| crystal | space group | case | method | remark | γ_surf [J m-2] |
|---|---|---|---|---|---|
| CdMg2Se3(310) surface | Cmc2_1 | - | r²SCAN+rVV10 | - | 0.53 |
| indium(I) sulfide(10-11) surface | R-3m | - | r²SCAN+rVV10 | - | 0.35 |
| InNaSe2(10-14) surface | R-3m | - | r2SCAN meta-GGA | - | 0.27 |
| CuO2Ti4(131) surface | Cmcm | - | r2SCAN meta-GGA | - | 1.86 |
| molybdenum oxytrifluoride(100) surface | P2_1/c | - | r2SCAN meta-GGA | - | 0.06 |
| O5Sc2Zr(110) surface | Cmcm | - | r2SCAN meta-GGA | - | 1.01 |
| Cd2CuInS4(010) surface | Cm | - | r2SCAN meta-GGA | - | 0.43 |
| Co3W(10-11) surface | P-6m2 | - | r2SCAN meta-GGA | - | 2.24 |
| Mg4P3Rb(0001) surface | R-3m | - | r²SCAN+rVV10 | - | 0.53 |
| Nb4O15Sr5(01-13) surface | P-3m1 | - | r2SCAN meta-GGA | - | 0.95 |
| MnNi6As | Fm-3m | (110) surface | r²SCAN+rVV10 | - | 2.34 |
| Cu2MgSiTeSe3 | Cm | (001) surface | r2SCAN meta-GGA | - | 0.31 |
| MgZn4Te5 | I-4 | (100) surface | r²SCAN+rVV10 | - | 0.52 |
| As4CdSn2Zn(123) surface | I-4 | - | r²SCAN+rVV10 | may be polar | 0.85 |
| iron monoboride(111) surface | Cmcm | - | r2SCAN meta-GGA | - | 2.17 |
| LiNi2Y6(100) surface | Immm | - | r2SCAN meta-GGA | - | 1.02 |
| N2Ti5(100) surface | C2/c | - | r2SCAN meta-GGA | - | 2.35 |
| Nb3B2 | P4/mbm | (210) surface | r2SCAN meta-GGA | - | 3.33 |
| O6Sr2TaTm(10-1) surface | P2_1/c | - | r2SCAN meta-GGA | - | 1.34 |
| strontium yttrium tantalate(111) surface | P2_1/c | - | r2SCAN meta-GGA | - | 1.26 |
| Sr2ZnSi2O7 | P-421m | (201) surface | r2SCAN meta-GGA | - | 1.12 |
| B2O6PbTi(10-17) surface | R-3 | - | r2SCAN meta-GGA | - | 0.55 |
| Li2Er2B2TeO10 | P21/c | (011) surface | r2SCAN meta-GGA | - | 0.98 |
| Te3Zr2(001) surface | C2/m | - | r2SCAN meta-GGA | - | 0.40 |